First-principles data

LAK on r2SCAN geometries gives a Ga atom (bonded to 4 O at 1.80 to 1.91 Å) in a-Ga-Zn-O (cation ratio Ga:Zn = 1:2) (pristine structure from quench run 1) (remark: such values missed their lab check; a learned potential made the glass) a quadrupole coupling C_Q of ⁷¹Ga of 17.9 MHz.

HSE06 on r2SCAN geometries gives a Ga atom (bonded to 5 O; 3.71 Å from the defect) at interstitial H (charge +1; as a hydroxyl; nearest metals In at 2.6 Å, Zn at 2.6 Å, Ga at 2.7 Å, In at 2.8 Å and Zn at 2.8 Å) in reduced-density amorphous InGaZnO4 (ρ = 5.24 g cm⁻³) (remark: such values missed their lab check; a learned potential made the glass) a quadrupole coupling C_Q of ⁷¹Ga of 9.8 MHz.

HSE06 on r2SCAN geometries gives a Ga atom (bonded to 5 O at 1.86 to 2.24 Å) in amorphous-phase Ga2O3 (pristine structure from quench run 2) (remark: such values missed their lab check; a learned potential made the glass) a quadrupole coupling C_Q of ⁷¹Ga of 10.7 MHz.

HSE06 on r2SCAN geometries gives a Ga atom (bonded to 4 O; 3.46 Å from the defect) at an O vacancy (charge 0; the missing O was bonded to 1 In and 2 Ga; nearest metals Ga at 1.5 Å, In at 1.9 Å, Ga at 2.4 Å, Ga at 2.7 Å and Ga at 3.5 Å) in a-In-Ga-O (cation ratio In:Ga = 3:1) (remark: such values missed their lab check; a learned potential made the glass) a quadrupole coupling C_Q of ⁷¹Ga of -17.5 MHz.

r2SCAN meta-GGA predicts that a Ga atom (bonded to 5 O; 3.94 Å from the defect) at interstitial H (charge -1; as H on metal; nearest metals Ga at 1.7 Å, Ga at 1.8 Å, Ga at 2.3 Å, Ga at 2.8 Å and In at 3.3 Å) in a-In-Ga-O (cation ratio In:Ga = 1:5) (remark: such values missed their lab check; a learned potential made the glass; usually not the lowest form at this charge) has a quadrupole coupling C_Q of ⁷¹Ga of 16.8 MHz and a field-gradient asymmetry η of 0.75.

r2SCAN meta-GGA gives a Ga atom (bonded to 4 O; 3.51 Å from the defect) at interstitial H (charge +1; as a hydroxyl; nearest metals Ga at 2.3 Å, Zn at 2.4 Å, Ga at 3.3 Å, Zn at 3.3 Å and Zn at 3.4 Å) in a-InGaZnO (In:Ga:Zn = 1:3:2) (remark: such values missed their lab check; a learned potential made the glass) a quadrupole coupling C_Q of ⁷¹Ga of 16.6 MHz and a field-gradient asymmetry η of 0.34.

HSE06 on r2SCAN geometries gives a Ga atom (neighbours O at 1.81, 1.83 and 1.90 Å; H at 1.59 Å; nearest metal Ga at 3.07 Å; 1.59 Å from the defect) at interstitial H (charge -1; as H on metal; nearest metals Ga at 1.6 Å, In at 2.2 Å, Ga at 3.0 Å, Zn at 3.0 Å and Ga at 3.3 Å) in a-InGaZnO (In:Ga:Zn = 2:3:1) (remark: such values missed their lab check; a learned potential made the glass; usually not the lowest form at this charge; includes a lasting rearrangement of the glass) a quadrupole coupling C_Q of ⁷¹Ga of 12.6 MHz and a field-gradient asymmetry η of 0.39.

r2SCAN meta-GGA predicts that a Ga atom (bonded to 4 O; 3.60 Å from the defect) at interstitial H (charge +1; as a hydroxyl; nearest metals Ga at 2.3 Å, Ga at 2.4 Å, Ga at 2.5 Å, Ga at 2.5 Å and Ga at 3.1 Å) in a-Ga-Zn-O (cation ratio Ga:Zn = 5:1) (remark: such values missed their lab check; a learned potential made the glass) has a quadrupole coupling C_Q of ⁷¹Ga of -14.2 MHz and a field-gradient asymmetry η of 0.89.

r2SCAN meta-GGA predicts that a Ga atom (bonded to 5 O; 2.60 Å from the defect) at interstitial H (charge -1; as a hydroxyl; nearest metals In at 2.6 Å, Ga at 2.6 Å, In at 2.6 Å, Ga at 2.9 Å and Ga at 3.3 Å) in a-InGaZnO (In:Ga:Zn = 1:2:1) (remark: such values missed their lab check; a learned potential made the glass; metals trap two of the electrons, and in HSE06 such forms are almost never as stable as charge +1; includes a lasting rearrangement of the glass) has a quadrupole coupling C_Q of ⁷¹Ga of -12.0 MHz and a field-gradient asymmetry η of 0.27.

r2SCAN meta-GGA gives a Ga atom (bonded to 4 O; 4.00 Å from the defect) at interstitial H (charge -1; as H on metal; nearest metals Ga at 1.6 Å, Ga at 2.4 Å, Zn at 2.5 Å, Zn at 3.0 Å and In at 3.5 Å) in a-InGaZnO (In:Ga:Zn = 2:2:1) (remark: such values missed their lab check; a learned potential made the glass; usually not the lowest form at this charge; includes a lasting rearrangement of the glass) a quadrupole coupling C_Q of ⁷¹Ga of -13.4 MHz and a field-gradient asymmetry η of 0.55.

r2SCAN meta-GGA predicts that a Ga atom (bonded to 4 O at 1.84 to 1.89 Å) in amorphous In-Ga-Zn oxide (In:Ga:Zn = 1:3:6) (defect-free, quenched sample 4) (remark: such values missed their lab check; a learned potential made the glass) has a quadrupole coupling C_Q of ⁷¹Ga of -7.8 MHz and a field-gradient asymmetry η of 0.80.

LAK on r2SCAN geometries predicts that a Ga atom (bonded to 4 O; 3.49 Å from the defect) at an O vacancy holding one H (charge -1; as H on metal; the missing O was bonded to 1 In and 3 Zn; nearest metals Zn at 1.6 Å, Zn at 1.8 Å, In at 2.0 Å, Zn at 2.1 Å and Zn at 3.5 Å) in a-InGaZnO (In:Ga:Zn = 1:1:4) (remark: such values missed their lab check; a learned potential made the glass; it may ionize in a larger cell; metals trap two of the electrons, and in HSE06 such forms are almost never as stable as charge +1) has a quadrupole coupling C_Q of ⁷¹Ga of 15.8 MHz.

HSE06 on r2SCAN geometries predicts that a Ga atom (neighbours O at 1.82, 1.86 and 1.96 Å; H at 1.61 Å; nearest metal Ga at 2.86 Å; 1.61 Å from the defect) at interstitial H (charge -1; as H on metal; nearest metals Ga at 1.6 Å, Ga at 2.0 Å, Ga at 2.8 Å, In at 3.2 Å and In at 3.2 Å) in a-In-Ga-O (cation ratio In:Ga = 1:1) (remark: such values missed their lab check; a learned potential made the glass; usually not the lowest form at this charge) has a quadrupole coupling C_Q of ⁷¹Ga of 25.5 MHz and a field-gradient asymmetry η of 0.76.

LAK on r2SCAN geometries gives a Ga atom (bonded to 4 O at 1.84 to 2.00 Å) in amorphous In-Ga-Zn oxide (In:Ga:Zn = 3:1:1) (defect-free, quenched sample 4) (remark: such values missed their lab check; a learned potential made the glass) a quadrupole coupling C_Q of ⁷¹Ga of 24.8 MHz.

LAK on r2SCAN geometries gives a Ga atom (bonded to 4 O; 3.04 Å from the defect) at an O vacancy holding two H (charge +2; as one H on metal and a hydroxyl; the missing O was bonded to 4 Ga; nearest metals Ga at 1.8 Å, Ga at 2.0 Å, Ga at 2.2 Å, Ga at 2.2 Å and Ga at 3.3 Å) in a-In-Ga-O (cation ratio In:Ga = 1:2) (remark: such values missed their lab check; a learned potential made the glass) a quadrupole coupling C_Q of ⁷¹Ga of 11.6 MHz.